Calculated properties

Within DFT (r2SCAN), the bcc V(110)/fcc Cu(111) interface (listed bottom to top, common cell with 5:6 surface unit cells, peak strain 1.9%, successive crystals' close-packed directions rotated 19°) (remark: an idealized interface) is found to have a net Bader charge per area of the lower V of 4.3 e/nm² and a net Bader charge per area of the upper Cu of -4.3 e/nm².